First-principles data

According to HISS, Ge on Ga's site with added H near the interface of amorphous Al2O3 on amorphous InGa3Zn2O8 (2.1 Å into the amorphous InGa3Zn2O8 from interface 1) (remark: one site in one model; a metastable level in HSE06; includes a wider rearrangement of the stack; the same calculation in HSE06 missed its lab check) has a transition level above valence band of amorphous InGa3Zn2O8 (+1/0) of 2.70 eV.
According to TASK, V_O+NH near the interface of amorphous HfO₂ on amorphous InGa₃Zn₂O₈ (within non-crystalline HfO₂, 0.2 Å from interface no. 1) (remark: one site in one model; the glass itself may hold the carrier; the passivant doesn't stay bonded at the defect; includes a wider rearrangement of the stack; the same calculation in HSE06 missed its lab check) has a transition level above valence band of amorphous InGa3Zn2O8 (+4/+3) of 2.47 eV and a transition level above valence band of amorphous InGa3Zn2O8 (+3/0) of 1.72 eV.